Computed values

We ran DD-PBE0 on HSE06 geometries on the P_Si–V_O complex in HfSiO4 [I41/amd] (charge 0, spin 1/2, about Cs symmetry, nucleus: O with 1 Si at 1.63 Å and 2 Hf at 2.13 to 2.26 Å, 5.68 Å from the atom with the most spin) (remark: this charge is never the stable one) and found that its a_iso(¹⁷O) is -19.3 MHz, its ¹⁷O dipolar hyperfine coupling T (A∥ = a_iso + 2T) is -0.91 MHz, its ¹⁷O quadrupole coupling constant is -3.03 MHz and its atomic spin population (Voronoi partitioning) is 0.010 electrons.